First-principles data

Crystal	System	Theory	Remark	C_Q(²H) [MHz]	EFG tensor asymmetry
low-density a-InGaZnO4 model with ρ = 5.53 g·cm⁻³	H atom (of a hydroxyl; nearest O at 0.988 and 1.81 Å; its O has In at 2.06 Å (which has 5 O), In at 2.10 Å (6 O)) at interstitial H (charge +1; as a hydroxyl; nearest metals In at 2.6 Å, In at 2.6 Å, Ga at 2.8 Å, Zn at 3.1 Å and In at 3.1 Å)	LAK on r2SCAN geometries	such values missed their lab check, which had only other elements; a learned potential made the glass; includes a lasting rearrangement of the glass	0.223	0.07